Calculated properties

formula  space group  system  functional  remark  result
BaYO3  Imma, No. 74  -  AM05  without LO-TO splitting  highest-frequency Γ mode without LO–TO splitting 624 1/cm
FeCo2CSn  P4/mmm  -  DFT-LDA  -  D(E) averaged from about 0.2 eV below to about 0.2 eV above EF 0.854 states/eV per atom; maximum local spin moment 0.000 Bohr magnetons
RhCo  R-3m, No. 166  +2% uniaxial strain along [11-20], other dimensions held  GGA-PBE  -  average nearest-neighbor distance ⟨dNN⟩ 2.616 Å; shortest Rh–neighbor distance in the first coordination shell 2.616 Å; d_max from Rh to its first coordination shell 2.701 Å
SrLiSn  P63/mmc, No. 194  +1.5% biaxial strain in the (0001) plane  GGA-PBEsol  -  strain energy per atom 2.865 meV atom⁻¹; average in-plane stress (tensile positive) 1.224 GPa